Computed values

| crystal | symmetry | case | theory | remark | result |
|---|---|---|---|---|---|
| In4SnSe8 | R3m | - | r²SCAN | - | volume 27.4 Å³ per atom |
| MgAgZn2Te4 | Ama2 | - | mBEEF | - | density of states within about 0.4 eV of the Fermi level 0.395 states/eV per atom |
| infinite-layer SrCuO2 | - | biaxial ε∥ = -1.2%, (100) plane | r²SCAN | - | volume 12.9 Å³ per atom |
| Ti5Al | #65 | biaxial ε∥ = +0.8%, (001) plane | PET-MAD-S 1.6 (machine-learned potential) | - | energy relative to the unstrained cell 0.895 meV/atom; mean in-plane stress, positive in tension 1.052 GPa |
| KRhSe2 | #166 | ε_[0001] = -1%, uniaxial | HSE | - | volume 22.6 Å³ per atom |
| ordered Mg0.5Hg0.5S | #15 | - | r²SCAN | - | bulk modulus 30 GPa |
| Fe5CoGa2 | #55 | - | WC | doubtful: it includes the strain energy of another functional's geometry | formation energy -0.12 eV per atom |
| FeAu | #221 | - | r²SCAN | not the ground state; doubtful | density 13.70 g/cm³ |
| MgPb2Zn3Te6 | P3m1 | on the lattice of MgHg2Zn3Te6 | HSE | - | mean electron effective mass 0.22 electron masses |
| ordered GaTe0.25S0.75 | #6 | - | rev-vdW-DF2 | - | hole mass (harmonic mean over directions) 0.341 m_e |
| In3AlAs2Sb2 | #115 | ε_[100] = +3.6%, uniaxial | HSE | - | computed band gap 0.39 eV |
| Na4AuI5 | #166 | - | HSE | - | computed smallest direct gap 2.594 eV |
| RuPd3Ge4 | #6 | biaxial ε∥ = +3%, (001) plane | TASK | - | computed band gap 0.00 eV |
| V2Ta5 | #139 | keeping the Zr2Ta5 lattice | MGGAC | - | density of states within about 0.2 eV of the Fermi level 1.509 states/eV per atom |
| MnIrCoPb | #216 | - | HSE | - | density of states within about 0.2 eV of the Fermi level 0.361 states/eV per atom; spin polarisation near the Fermi level -2.50 %; shear modulus (Hill average) 52.32 GPa; Young's modulus (Hill average) 139.2 GPa; elastic constant C11 172.0 GPa; elastic constant C12 118.6 GPa |
| Pt2PdNi3 | #10 | - | PBEsol+DMFT | - | largest lasting moment of a d shell in the paramagnet 0.380 μB; largest instantaneous moment of a d shell 1.059 μB; mass enhancement of the quasiparticles 1.768 |